Computed values

gas-phase protolysis Nb(N(CH3)2)5 + CH3CH(CH3)OH → Nb(CH3CH(CH3)O)(N(CH3)2)4 + HN(CH3)2 | ωB97M-V//ωB97X-D3(BJ) | ratio of the Eckart tunneling-corrected to the uncorrected rate constant for the highest TS at 100 °C 1 | ratio of the Eckart tunneling-corrected to the uncorrected rate constant for the highest TS at 200 °C 1 | ratio of the Eckart tunneling-corrected to the uncorrected rate constant for the highest TS at 300 °C 1 | ratio of the Eckart tunneling-corrected to the uncorrected rate constant for the highest TS at 400 °C 1
gas-phase protolysis Ni(CH2CHCH2)Cp + CH3SH → Ni(CH2CHCH2)(CH3S) + CpH | ωB97M-V//ωB97X-D3(BJ) | ratio of the Eckart tunneling-corrected to the uncorrected rate constant for the highest TS at 100 °C 1 | ratio of the Eckart tunneling-corrected to the uncorrected rate constant for the highest TS at 200 °C 1 | ratio of the Eckart tunneling-corrected to the uncorrected rate constant for the highest TS at 300 °C 1 | ratio of the Eckart tunneling-corrected to the uncorrected rate constant for the highest TS at 400 °C 1
oxidative addition of CH3OH to Ir(C2H4)(acac) in the gas phase, giving IrH(C2H4)(CH3O)(acac), acac: acetylacetonate | ωB97M-V//ωB97X-D3(BJ) | ratio of the Eckart tunneling-corrected to the uncorrected rate constant for the highest TS at 100 °C 1 | ratio of the Eckart tunneling-corrected to the uncorrected rate constant for the highest TS at 200 °C 1 | ratio of the Eckart tunneling-corrected to the uncorrected rate constant for the highest TS at 300 °C 1 | ratio of the Eckart tunneling-corrected to the uncorrected rate constant for the highest TS at 400 °C 1
the gas-phase abstraction MoO2Cl2 + GeH3 → MoO2Cl + GeH3Cl | ωB97M-V//ωB97X-D3(BJ) | ratio of the Eckart tunneling-corrected to the uncorrected rate constant for the highest TS at 100 °C 1 | ratio of the Eckart tunneling-corrected to the uncorrected rate constant for the highest TS at 200 °C 1 | ratio of the Eckart tunneling-corrected to the uncorrected rate constant for the highest TS at 300 °C 1 | ratio of the Eckart tunneling-corrected to the uncorrected rate constant for the highest TS at 400 °C 1